Task: estimate the PBE result for NiMnSb2 (P-3m1) (remark: not the ground state).
Answer: density 7.913 g/cm³, mean distance to the nearest neighbour 2.658 Å, lattice constant a 3.988 Å, lattice constant c 5.440 Å and mean distance from the Sb site to its 6 nearest neighbours 2.675 Å

Task: estimate the r2SCAN+D3(BJ) result for Ga3InSe4 (Cm).
Answer: lattice constant a 16.46 Å, lattice constant b 3.815 Å, lattice constant c 6.622 Å, density 5.159 g/cm³, mean distance to the nearest neighbour 2.473 Å and β of the conventional cell 97.93 °